First-principles data

GaAgTe2 (space group No. 115), Mg_Ag defect, 1 in 8 by HSE => energy of substitution -0.71 eV
Ag3Au2 (space group No. 139), Li_Ag defect (next to 8 Ag and 4 Au), 1 in 15 by HSE => energy of substitution -0.74 eV
CoTaSi (space group No. 216), Hf_Ta defect, 1 in 8 by HSE (remark: doubtful: it includes the strain energy of another functional's geometry) => energy of substitution 0.59 eV
Fr2CdTe2 (space group Ibam), Cu substituting for Cd, 1 in 6 by GAM (remark: doubtful: it includes the strain energy of another functional's geometry) => energy of substitution 1.58 eV
NiRhP (space group No. 129), Al_Ni defect, 1 in 8 by HSE => energy of substitution 1.81 eV
rock-salt ScSe (space group No. 225), I_Se defect, 1 in 16 by r2SCAN+SOC => energy of substitution 2.66 eV
tetradymite-type Sb2SeTe2, Lu atom occupying a Sb lattice site, 1 in 14 by r2SCAN+D3(BJ) => energy of substitution -3.93 eV
FeIr3 (space group P4/mmm), Bi substituting for Ir (site 2 of 2), 1 in 24 by HSE (remark: doubtful: it includes the strain energy of another functional's geometry) => energy of substitution 1.04 eV
chalcopyrite CdSiAs2, Ga_Cd defect, 1 in 10 by r2SCAN+D3(BJ)-ATM => energy of substitution 0.92 eV
IrBa2O4 (space group No. 139), In_Ir defect, 1 in 5 by GGA-PBEsol => energy of substitution -2.81 eV
γ-Ti3O5 (space group No. 15), Ca_Ti defect (site 2 of 2), 1 in 12 by PET-OMat-S (machine-learned potential) => energy of substitution -0.55 eV
ordered BeS0.5Se0.5 (space group No. 115), Te_S defect, 1 in 16 by r²SCAN => energy of substitution 1.97 eV
AlB2P3 (space group No. 186), Ga_B defect (site 2 of 2), 1 in 16 by r²SCAN => energy of substitution 0.25 eV
ordered Sn0.4375Si0.5625 (space group No. 25), Bi_Sn defect (site 6 of 7), 1 in 14 by r²SCAN => energy of substitution 0.98 eV
InIr4La2As3 (space group No. 115), Ge_As defect (8-fold site), 1 in 12 by PET-OMAD-S (machine-learned potential) => energy of substitution -0.10 eV
Sb4Se3 (space group No. 12), Cl_Se defect (site 3 of 3), 1 in 18 by HSE06+D3(BJ) (remark: doubtful: it includes the strain energy of another functional's geometry) => energy of substitution 0.16 eV